Relaxed structures from a DFT study of interstitial S at the ⟨100⟩ edge dislocation in W (Im-3m)

They can include metastable forms and reference structures, such as a clean host or a free molecule. Learned potentials proposed many of the starting structures, and made any amorphous part.

The host after the guest has left (W588), relaxed in PBEsol with the first 380 atoms held:
588
Lattice="33.445 0 0 0.0809 31.2054 2.2307 0 0 8.9226" pbc="T T T"
W 2.45 0.112 2.232
W 15.821 0.064 2.232
W 5.795 0.27 2.232
W 12.425 0.322 2.232
W 9.115 0.389 2.233
W 30.802 2.045 2.232
W 17.658 2.068 2.232
W 0.664 2.185 2.232
W 3.999 2.333 2.232
W 14.274 2.309 2.232
W 7.396 2.539 2.232
W 10.779 2.627 2.232
W 22.636 4.068 2.231
W 25.859 4.076 2.231
W 19.402 4.161 2.232
W 29.096 4.163 2.231
W 16.137 4.323 2.232
W 32.348 4.284 2.231
W 2.171 4.414 2.232
W 12.809 4.541 2.233
W 5.481 4.56 2.232
W 8.957 4.834 2.232
W 21.084 6.326 2.231
W 24.266 6.288 2.231
W 27.449 6.329 2.231
W 17.896 6.437 2.232
W 30.641 6.422 2.231
W 0.392 6.541 2.232
W 14.69 6.59 2.232
W 3.595 6.667 2.232
W 11.393 6.681 2.233
W 6.807 6.814 2.232
W 22.718 8.534 2.231
W 25.854 8.534 2.232
W 19.59 8.608 2.232
W 28.993 8.598 2.231
W 16.487 8.743 2.232
W 32.126 8.707 2.232
W 1.792 8.837 2.232
W 13.454 8.913 2.232
W 4.85 8.987 2.232
W 7.802 9.185 2.233
W 10.563 9.183 2.232
W 21.205 10.814 2.231
W 24.3 10.77 2.231
W 27.401 10.803 2.231
W 18.135 10.932 2.232
W 30.495 10.9 2.231
W 0.12 11.032 2.232
W 15.109 11.109 2.232
W 3.159 11.185 2.232
W 12.132 11.34 2.232
W 6.156 11.366 2.233
W 9.147 11.52 2.232
W 22.769 13.034 2.231
W 25.846 13.027 2.231
W 19.71 13.134 2.232
W 28.918 13.105 2.231
W 31.969 13.237 2.232
W 16.683 13.304 2.232
W 1.557 13.392 2.232
W 13.679 13.516 2.232
W 4.576 13.559 2.232
W 7.603 13.698 2.233
W 10.657 13.694 2.232
W 33.437 15.603 2.232
W 15.21 15.702 2.232
W 3.022 15.76 2.233
W 6.063 15.893 2.233
W 9.124 15.944 2.233
W 12.184 15.875 2.233
W 1.46 17.969 2.232
W 4.512 18.101 2.233
W 13.72 18.072 2.232
W 7.584 18.179 2.233
W 10.661 18.172 2.233
W 2.935 20.306 2.233
W 6.028 20.403 2.233
W 9.13 20.437 2.233
W 12.224 20.392 2.233
W 4.436 22.608 2.233
W 7.576 22.673 2.232
W 10.712 22.672 2.233
W 2.789 24.784 2.233
W 5.981 24.877 2.233
W 9.164 24.918 2.233
W 12.345 24.88 2.233
W 4.334 27.044 2.233
W 7.571 27.131 2.233
W 10.794 27.138 2.233
W 2.628 29.161 2.232
W 5.926 29.295 2.233
W 12.462 29.318 2.232
W 9.198 29.371 2.233
W 0.782 0.036 4.463
W 4.119 0.189 4.463
W 14.101 0.205 4.463
W 7.46 0.346 4.463
W 10.766 0.388 4.463
W 32.454 2.115 4.462
W 15.971 2.182 4.463
W 2.324 2.257 4.463
W 5.684 2.424 4.463
W 12.457 2.529 4.462
W 9.075 2.605 4.463
W 21.022 4.102 4.462
W 24.245 4.059 4.462
W 27.475 4.113 4.462
W 17.77 4.238 4.462
W 30.719 4.221 4.462
W 0.532 4.348 4.462
W 14.488 4.428 4.463
W 3.808 4.481 4.462
W 7.179 4.674 4.463
W 10.594 4.912 4.462
W 22.674 6.297 4.462
W 25.855 6.3 4.462
W 19.489 6.374 4.462
W 29.042 6.37 4.462
W 16.29 6.512 4.463
W 32.237 6.48 4.462
W 1.988 6.603 4.462
W 5.187 6.731 4.463
W 13.061 6.655 4.463
W 8.479 6.904 4.462
W 24.284 8.525 4.462
W 21.151 8.563 4.462
W 27.423 8.559 4.462
W 30.56 8.65 4.462
W 18.032 8.67 4.462
W 0.24 8.77 4.463
W 14.951 8.826 4.463
W 3.329 8.908 4.463
W 11.968 9.009 4.462
W 6.335 9.067 4.464
W 9.197 9.36 4.463
W 22.75 10.782 4.462
W 25.85 10.777 4.462
W 28.95 10.845 4.462
W 19.666 10.865 4.462
W 16.614 11.014 4.463
W 32.033 10.962 4.462
W 1.644 11.107 4.463
W 13.614 11.212 4.463
W 4.661 11.273 4.463
W 7.637 11.475 4.463
W 10.658 11.481 4.463
W 21.236 13.073 4.462
W 27.384 13.057 4.462
W 18.192 13.211 4.462
W 30.446 13.166 4.462
W 0.043 13.313 4.463
W 15.179 13.408 4.463
W 3.068 13.475 4.463
W 6.085 13.639 4.463
W 12.176 13.619 4.463
W 9.13 13.722 4.463
W 31.923 15.524 4.463
W 16.715 15.603 4.463
W 1.507 15.683 4.463
W 4.54 15.831 4.463
W 13.7 15.797 4.463
W 7.59 15.933 4.464
W 10.656 15.926 4.463
W 2.984 18.04 4.463
W 12.194 18.133 4.463
W 6.046 18.15 4.464
W 9.123 18.187 4.464
W 1.396 20.244 4.463
W 13.764 20.341 4.463
W 4.48 20.361 4.463
W 7.579 20.429 4.463
W 10.68 20.424 4.464
W 2.869 22.557 4.463
W 6.007 22.647 4.463
W 12.279 22.643 4.463
W 9.146 22.681 4.463
W 4.387 24.836 4.464
W 7.574 24.906 4.463
W 10.756 24.91 4.463
W 2.711 26.986 4.463
W 5.955 27.093 4.463
W 9.185 27.148 4.463
W 12.408 27.104 4.463
W 0.975 29.091 4.463
W 4.28 29.231 4.463
W 14.113 29.237 4.463
W 7.566 29.345 4.463
W 10.829 29.363 4.463
W 32.647 31.17 4.463
W 2.45 0.112 6.693
W 15.821 0.064 6.694
W 5.795 0.27 6.694
W 12.425 0.322 6.694
W 9.115 0.389 6.694
W 30.802 2.045 6.693
W 17.658 2.068 6.693
W 0.664 2.185 6.693
W 3.999 2.333 6.693
W 14.274 2.309 6.694
W 7.396 2.539 6.694
W 10.779 2.627 6.694
W 22.636 4.068 6.693
W 25.859 4.076 6.693
W 19.402 4.161 6.693
W 29.096 4.163 6.693
W 16.137 4.323 6.693
W 32.348 4.284 6.693
W 2.171 4.414 6.693
W 12.809 4.541 6.694
W 5.481 4.56 6.694
W 8.957 4.834 6.694
W 21.084 6.326 6.693
W 24.266 6.288 6.693
W 27.449 6.329 6.693
W 17.896 6.437 6.693
W 30.641 6.422 6.693
W 0.392 6.541 6.693
W 14.69 6.59 6.693
W 3.595 6.667 6.693
W 11.393 6.681 6.694
W 6.807 6.814 6.693
W 22.718 8.534 6.693
W 25.854 8.534 6.693
W 19.59 8.608 6.693
W 28.993 8.598 6.693
W 16.487 8.743 6.693
W 32.126 8.707 6.693
W 1.792 8.837 6.693
W 13.454 8.913 6.693
W 4.85 8.987 6.694
W 7.802 9.185 6.694
W 10.563 9.183 6.694
W 21.205 10.814 6.693
W 24.3 10.77 6.692
W 27.401 10.803 6.693
W 18.135 10.932 6.693
W 30.495 10.9 6.693
W 0.12 11.032 6.693
W 15.109 11.109 6.693
W 3.159 11.185 6.693
W 12.132 11.34 6.693
W 6.156 11.366 6.694
W 9.147 11.52 6.694
W 22.769 13.034 6.693
W 25.846 13.027 6.693
W 19.71 13.134 6.693
W 28.918 13.105 6.693
W 31.969 13.237 6.693
W 16.683 13.304 6.693
W 1.557 13.392 6.693
W 13.679 13.516 6.694
W 4.576 13.559 6.694
W 7.603 13.698 6.694
W 10.657 13.694 6.694
W 33.437 15.603 6.694
W 15.21 15.702 6.693
W 3.022 15.76 6.694
W 6.063 15.893 6.694
W 9.124 15.944 6.694
W 12.184 15.875 6.694
W 1.46 17.969 6.694
W 4.512 18.101 6.694
W 13.72 18.072 6.694
W 7.584 18.179 6.694
W 10.661 18.172 6.694
W 2.935 20.306 6.694
W 6.028 20.403 6.694
W 9.13 20.437 6.694
W 12.224 20.392 6.694
W 4.436 22.608 6.694
W 7.576 22.673 6.694
W 10.712 22.672 6.694
W 2.789 24.784 6.694
W 5.981 24.877 6.694
W 9.164 24.918 6.694
W 12.345 24.88 6.694
W 4.334 27.044 6.694
W 7.571 27.131 6.694
W 10.794 27.138 6.694
W 2.628 29.161 6.694
W 5.926 29.295 6.694
W 12.462 29.318 6.694
W 9.198 29.371 6.694
W 0.782 0.036 8.924
W 4.119 0.189 8.924
W 14.101 0.205 8.925
W 7.46 0.346 8.925
W 10.766 0.388 8.925
W 32.454 2.115 8.924
W 15.971 2.182 8.924
W 2.324 2.257 8.924
W 5.684 2.424 8.925
W 12.457 2.529 8.924
W 9.075 2.605 8.925
W 21.022 4.102 8.924
W 24.245 4.059 8.924
W 27.475 4.113 8.924
W 17.77 4.238 8.924
W 30.719 4.221 8.924
W 0.532 4.348 8.924
W 14.488 4.428 8.925
W 3.808 4.481 8.924
W 7.179 4.674 8.924
W 10.594 4.912 8.924
W 22.674 6.297 8.924
W 25.855 6.3 8.924
W 19.489 6.374 8.924
W 29.042 6.37 8.923
W 16.29 6.512 8.924
W 32.237 6.48 8.924
W 1.988 6.603 8.924
W 5.187 6.731 8.925
W 13.061 6.655 8.925
W 8.479 6.904 8.924
W 24.284 8.525 8.924
W 21.151 8.563 8.924
W 27.423 8.559 8.924
W 30.56 8.65 8.924
W 18.032 8.67 8.924
W 0.24 8.77 8.924
W 14.951 8.826 8.924
W 3.329 8.908 8.924
W 11.968 9.009 8.924
W 6.335 9.067 8.925
W 9.196 9.36 8.925
W 22.75 10.782 8.924
W 25.85 10.777 8.924
W 28.95 10.845 8.924
W 19.666 10.865 8.924
W 16.614 11.014 8.925
W 32.033 10.962 8.924
W 1.644 11.107 8.925
W 13.614 11.212 8.924
W 4.661 11.273 8.925
W 7.637 11.475 8.925
W 10.658 11.481 8.925
W 21.236 13.073 8.924
W 27.384 13.057 8.924
W 18.192 13.211 8.924
W 30.446 13.166 8.924
W 0.043 13.313 8.925
W 15.179 13.408 8.924
W 3.068 13.475 8.924
W 6.085 13.639 8.925
W 12.176 13.619 8.925
W 9.13 13.722 8.925
W 31.923 15.524 8.924
W 16.715 15.603 8.924
W 1.507 15.683 8.924
W 4.54 15.831 8.924
W 13.7 15.797 8.924
W 7.59 15.933 8.924
W 10.656 15.926 8.924
W 2.984 18.04 8.924
W 12.194 18.133 8.924
W 6.046 18.15 8.924
W 9.123 18.187 8.924
W 1.396 20.244 8.924
W 13.764 20.341 8.924
W 4.48 20.361 8.924
W 7.579 20.429 8.924
W 10.68 20.424 8.924
W 2.869 22.557 8.924
W 6.007 22.647 8.924
W 12.279 22.643 8.924
W 9.146 22.681 8.924
W 4.387 24.836 8.924
W 7.574 24.906 8.924
W 10.756 24.91 8.924
W 2.711 26.986 8.924
W 5.955 27.093 8.924
W 9.185 27.148 8.924
W 12.408 27.104 8.924
W 0.975 29.091 8.924
W 4.28 29.231 8.924
W 14.113 29.237 8.924
W 7.566 29.345 8.924
W 10.829 29.363 8.924
W 32.647 31.17 8.924
W 24.238 1.836 2.231
W 20.967 1.904 2.232
W 27.503 1.9 2.232
W 21.249 15.338 2.231
W 24.306 15.264 2.231
W 27.368 15.312 2.231
W 30.409 15.445 2.232
W 18.223 15.507 2.232
W 22.779 17.526 2.231
W 25.831 17.507 2.231
W 28.859 17.642 2.232
W 19.76 17.699 2.231
W 31.876 17.813 2.232
W 16.752 17.904 2.232
W 24.302 19.717 2.231
W 27.291 19.833 2.231
W 21.318 19.88 2.232
W 30.283 20.017 2.232
W 18.33 20.099 2.231
W 33.314 20.175 2.232
W 15.297 20.274 2.232
W 25.669 22.047 2.232
W 22.936 22.08 2.231
W 28.6 22.22 2.231
W 20.001 22.287 2.231
W 31.646 22.369 2.232
W 1.306 22.501 2.232
W 16.949 22.461 2.232
W 13.842 22.598 2.232
W 26.637 24.421 2.233
W 21.947 24.463 2.229
W 29.853 24.538 2.232
W 18.726 24.615 2.231
W 33.041 24.669 2.232
W 15.533 24.77 2.232
W 24.299 26.473 2.23
W 27.948 26.641 2.231
W 20.622 26.687 2.231
W 31.254 26.794 2.232
W 1.08 26.925 2.232
W 17.302 26.886 2.232
W 14.029 27.045 2.232
W 22.571 28.678 2.23
W 26.028 28.665 2.231
W 19.152 28.916 2.231
W 29.419 28.861 2.231
W 32.759 29.022 2.232
W 15.772 29.138 2.232
W 24.308 30.82 2.231
W 20.983 30.926 2.231
W 27.623 30.91 2.231
W 17.6 31.15 2.232
W 30.969 31.09 2.232
W 24.294 24.365 3.793
W 22.606 1.852 4.462
W 25.865 1.853 4.462
W 19.313 1.981 4.462
W 29.146 1.966 4.462
W 24.306 13.02 4.462
W 22.774 15.284 4.461
W 25.84 15.272 4.461
W 19.733 15.414 4.462
W 28.892 15.37 4.461
W 24.304 17.489 4.459
W 21.263 17.598 4.463
W 27.351 17.56 4.463
W 30.367 17.727 4.461
W 18.256 17.802 4.461
W 33.389 17.893 4.462
W 15.24 17.996 4.462
W 22.795 19.749 4.458
W 25.811 19.721 4.457
W 28.783 19.928 4.46
W 19.83 19.996 4.461
W 31.793 20.099 4.462
W 16.82 20.192 4.462
W 24.307 21.878 4.497
W 27.114 22.134 4.459
W 21.496 22.194 4.462
W 30.111 22.293 4.462
W 18.487 22.374 4.462
W 33.193 22.439 4.463
W 15.4 22.536 4.462
W 20.341 24.524 4.469
W 28.241 24.463 4.471
W 31.436 24.603 4.462
W 1.191 24.729 4.463
W 17.138 24.694 4.461
W 13.94 24.832 4.463
W 26.118 26.436 4.459
W 22.472 26.46 4.459
W 29.602 26.713 4.465
W 18.963 26.782 4.464
W 32.889 26.86 4.463
W 15.664 26.969 4.462
W 24.301 28.579 4.461
W 27.691 28.727 4.469
W 20.9 28.757 4.468
W 31.09 28.946 4.465
W 17.461 29.028 4.465
W 22.657 30.847 4.467
W 25.96 30.841 4.467
W 19.308 31.027 4.463
W 29.29 30.997 4.464
W 24.238 1.836 6.692
W 20.966 1.904 6.692
W 27.503 1.901 6.692
W 21.248 15.334 6.693
W 24.306 15.264 6.692
W 27.369 15.308 6.692
W 30.41 15.444 6.693
W 18.222 15.506 6.693
W 22.777 17.517 6.693
W 25.832 17.498 6.692
W 28.862 17.637 6.693
W 19.757 17.695 6.693
W 31.877 17.812 6.693
W 16.751 17.903 6.693
W 24.301 19.671 6.693
W 27.297 19.814 6.693
W 21.315 19.869 6.693
W 30.283 20.015 6.693
W 18.331 20.097 6.693
W 33.314 20.175 6.693
W 15.297 20.274 6.693
W 25.709 21.948 6.693
W 22.909 22.007 6.693
W 28.606 22.212 6.693
W 19.999 22.283 6.692
W 31.646 22.37 6.693
W 1.306 22.5 6.693
W 16.949 22.462 6.693
W 13.842 22.597 6.693
W 26.568 24.4 6.693
W 22.009 24.453 6.691
W 29.839 24.534 6.693
W 18.738 24.611 6.692
W 33.038 24.668 6.693
W 15.535 24.769 6.693
W 24.302 26.285 6.692
W 27.92 26.601 6.692
W 20.644 26.654 6.692
W 31.253 26.79 6.693
W 1.081 26.925 6.693
W 17.303 26.882 6.693
W 14.029 27.045 6.693
W 22.619 28.624 6.692
W 25.979 28.61 6.692
W 29.403 28.849 6.693
W 19.165 28.905 6.692
W 32.758 29.02 6.693
W 15.773 29.138 6.693
W 24.308 30.813 6.692
W 20.992 30.921 6.692
W 27.615 30.904 6.693
W 17.604 31.147 6.693
W 30.966 31.087 6.693
W 22.604 1.852 8.923
W 25.867 1.852 8.923
W 19.312 1.983 8.923
W 29.146 1.968 8.924
W 24.306 13.02 8.923
W 22.774 15.284 8.924
W 25.84 15.272 8.924
W 19.733 15.414 8.924
W 28.892 15.37 8.924
W 24.304 17.489 8.926
W 21.263 17.598 8.922
W 27.35 17.56 8.922
W 30.367 17.727 8.925
W 18.256 17.803 8.925
W 33.389 17.893 8.924
W 15.24 17.996 8.924
W 22.795 19.749 8.927
W 25.811 19.721 8.928
W 28.783 19.928 8.925
W 19.83 19.996 8.924
W 31.793 20.099 8.923
W 16.82 20.192 8.923
W 24.307 21.876 8.889
W 27.113 22.134 8.926
W 21.495 22.194 8.923
W 30.111 22.292 8.924
W 18.487 22.375 8.923
W 33.193 22.438 8.924
W 15.4 22.536 8.924
W 20.34 24.523 8.916
W 28.239 24.464 8.913
W 31.436 24.603 8.924
W 1.191 24.729 8.924
W 17.138 24.694 8.924
W 13.94 24.833 8.923
W 26.118 26.437 8.926
W 22.472 26.459 8.925
W 29.602 26.713 8.92
W 18.962 26.782 8.921
W 32.889 26.86 8.924
W 15.664 26.969 8.924
W 24.3 28.579 8.923
W 27.691 28.727 8.916
W 20.9 28.757 8.916
W 31.09 28.946 8.921
W 17.461 29.028 8.921
W 22.657 30.847 8.917
W 25.959 30.84 8.917
W 19.308 31.027 8.922
W 29.29 30.997 8.922
W 24.298 24.363 9.59

The defect in the perfect supercell (SW252), relaxed in PBEsol with the first 48 atoms held:
253
Lattice="22.0824 0 0 11.0412 20.0759 0 0 0 8.9226" pbc="T T T"
W 7.887 2.231 0
W 7.887 6.692 0
W 6.309 8.923 0
W 9.464 8.923 0
W 14.196 11.153 0
W 23.66 11.153 0
W 15.773 13.384 0
W 18.928 13.384 0
W 22.082 13.384 0
W 17.35 15.615 0
W 20.505 15.615 0
W 18.928 17.845 0
W 7.887 0 2.231
W 7.887 4.461 2.231
W 6.309 6.692 2.231
W 9.464 6.692 2.231
W 7.887 8.923 2.231
W 11.041 8.923 2.231
W 26.814 8.923 2.231
W 12.619 11.153 2.231
W 25.237 11.153 2.231
W 17.35 13.384 2.231
W 20.505 13.384 2.231
W 18.928 15.615 2.231
W 7.887 2.231 4.461
W 7.887 6.692 4.461
W 6.309 8.923 4.461
W 9.464 8.923 4.461
W 14.196 11.153 4.461
W 23.66 11.153 4.461
W 15.773 13.384 4.461
W 18.928 13.384 4.461
W 22.082 13.384 4.461
W 17.35 15.615 4.461
W 20.505 15.615 4.461
W 18.928 17.845 4.461
W 7.887 0 6.692
W 7.887 4.461 6.692
W 6.309 6.692 6.692
W 9.464 6.692 6.692
W 7.887 8.923 6.692
W 11.041 8.923 6.692
W 26.814 8.923 6.692
W 12.619 11.153 6.692
W 25.237 11.153 6.692
W 17.35 13.384 6.692
W 20.505 13.384 6.692
W 18.928 15.615 6.692
W 6.311 0 0
W 9.462 -0.001 0
W 17.294 2.26 0.018
W 20.563 2.272 0.013
W 9.461 4.462 -0.001
W 7.887 11.145 0.006
W 11.043 11.148 0.003
W 26.813 11.147 0.004
W 9.468 13.365 0.011
W 12.624 13.372 0.006
W 25.231 13.372 0.007
W 28.387 13.364 0.011
W 11.063 15.579 0.014
W 14.204 15.608 0.005
W 23.651 15.608 0.006
W 26.791 15.577 0.014
W 29.97 15.573 0.026
W 28.332 17.744 0.027
W 31.604 17.749 0.025
W 12.636 17.83 0.009
W 15.779 17.844 0.002
W 22.076 17.843 0.004
W 25.217 17.828 0.011
W 11.061 20.046 0.028
W 26.792 20.043 0.029
W 14.201 20.074 0.002
W 23.654 20.074 0.003
W 29.961 19.694 0.383
W 4.74 -0.002 2.232
W 11.034 -0.001 2.232
W 3.168 2.233 2.226
W 6.313 2.231 2.229
W 9.461 2.231 2.23
W 12.607 2.233 2.228
W 15.732 2.238 2.218
W 18.928 2.227 2.224
W 22.124 2.24 2.215
W 4.739 4.463 2.227
W 11.036 4.463 2.227
W 14.181 4.471 2.216
W 17.342 4.477 2.194
W 20.514 4.479 2.195
W 23.676 4.472 2.215
W 12.612 6.698 2.224
W 15.765 6.707 2.213
W 18.927 6.716 2.197
W 22.091 6.709 2.213
W 25.245 6.698 2.224
W 14.192 8.93 2.226
W 17.348 8.937 2.219
W 20.507 8.937 2.22
W 23.663 8.93 2.225
W 6.309 11.146 2.236
W 9.465 11.146 2.236
W 15.772 11.158 2.227
W 18.927 11.16 2.225
W 22.083 11.158 2.227
W 7.887 13.367 2.246
W 11.047 13.37 2.24
W 14.199 13.38 2.234
W 23.655 13.38 2.234
W 26.808 13.369 2.241
W 12.631 15.601 2.242
W 15.779 15.612 2.233
W 22.076 15.611 2.233
W 25.224 15.6 2.243
W 14.205 17.838 2.237
W 17.353 17.844 2.232
W 20.502 17.845 2.232
W 23.649 17.838 2.238
W 12.644 20.07 2.234
W 25.212 20.07 2.237
W 9.474 15.584 2.256
W 28.382 15.584 2.256
W 11.064 17.815 2.261
W 26.791 17.814 2.263
W 29.969 17.764 2.327
W 28.323 20.053 2.314
W 31.611 20.057 2.312
W 17.286 2.25 4.38
W 20.574 2.254 4.377
W 15.75 4.491 4.43
W 18.927 4.543 4.365
W 22.106 4.493 4.428
W 14.184 6.705 4.45
W 17.34 6.723 4.435
W 20.515 6.723 4.436
W 23.672 6.707 4.449
W 18.927 8.94 4.446
W 3.167 -0.002 4.464
W 6.312 0 4.462
W 9.461 0 4.463
W 12.606 -0.002 4.466
W 18.928 0.004 4.467
W 1.603 2.236 4.455
W 4.74 2.232 4.46
W 11.034 2.233 4.46
W 14.171 2.236 4.457
W 3.166 4.469 4.454
W 6.313 4.462 4.46
W 9.461 4.463 4.46
W 12.609 4.469 4.455
W 4.738 6.696 4.459
W 11.036 6.695 4.459
W 12.615 8.926 4.458
W 15.768 8.937 4.452
W 22.088 8.938 4.451
W 25.242 8.926 4.457
W 7.887 11.146 4.467
W 11.043 11.148 4.465
W 26.814 11.149 4.465
W 17.349 11.161 4.456
W 20.506 11.161 4.456
W 9.467 13.37 4.473
W 12.622 13.377 4.466
W 25.233 13.377 4.467
W 28.39 13.37 4.472
W 11.05 15.599 4.478
W 14.203 15.609 4.468
W 23.652 15.608 4.468
W 26.806 15.598 4.479
W 29.97 15.591 4.495
W 12.633 17.836 4.476
W 15.779 17.844 4.465
W 22.076 17.843 4.465
W 25.221 17.835 4.477
W 28.384 17.827 4.497
W 31.554 17.83 4.498
W 11.083 20.068 4.474
W 26.773 20.067 4.477
W 18.937 2.613 6.308
W 1.587 -0.001 6.7
W 4.736 0 6.694
W 11.038 -0.001 6.695
W 3.16 2.233 6.688
W 6.312 2.231 6.692
W 9.462 2.231 6.692
W 12.613 2.233 6.69
W 15.754 2.261 6.664
W 22.105 2.264 6.663
W 4.739 4.464 6.688
W 11.035 4.463 6.689
W 14.178 4.476 6.683
W 23.68 4.478 6.681
W 17.293 4.558 6.667
W 20.566 4.562 6.665
W 12.61 6.698 6.687
W 15.751 6.728 6.678
W 18.927 6.734 6.665
W 22.105 6.729 6.678
W 25.246 6.699 6.686
W 14.19 8.934 6.686
W 17.346 8.942 6.681
W 20.509 8.942 6.681
W 23.665 8.935 6.685
W 6.309 11.146 6.696
W 9.465 11.146 6.696
W 15.772 11.158 6.689
W 18.927 11.162 6.686
W 22.084 11.159 6.688
W 7.887 13.368 6.705
W 11.045 13.373 6.698
W 14.199 13.381 6.694
W 23.656 13.381 6.694
W 26.81 13.371 6.7
W 9.472 15.589 6.706
W 12.63 15.601 6.701
W 15.778 15.613 6.694
W 22.078 15.612 6.694
W 25.225 15.599 6.7
W 28.384 15.589 6.706
W 11.066 17.818 6.706
W 14.205 17.84 6.698
W 17.353 17.845 6.693
W 20.502 17.845 6.693
W 23.65 17.839 6.698
W 26.789 17.816 6.705
W 29.97 17.802 6.73
W 28.334 20.035 6.678
W 31.602 20.046 6.674
W 25.227 20.073 6.704
S 18.927 1.116 7.807
W 1.588 2.233 8.91
W 4.736 2.231 8.92
W 11.038 2.231 8.921
W 14.187 2.232 8.914
W 3.165 4.467 8.916
W 6.313 4.462 8.921
W 12.609 4.467 8.916
W 15.749 4.489 8.909
W 18.927 4.505 8.884
W 22.108 4.49 8.91
W 4.736 6.694 8.92
W 11.037 6.694 8.921
W 14.185 6.706 8.914
W 17.343 6.718 8.909
W 20.513 6.718 8.908
W 23.671 6.708 8.914
W 12.615 8.926 8.92
W 15.769 8.934 8.916
W 18.928 8.938 8.909
W 22.086 8.935 8.915
W 25.24 8.925 8.92
W 17.349 11.161 8.918
W 20.505 11.161 8.918
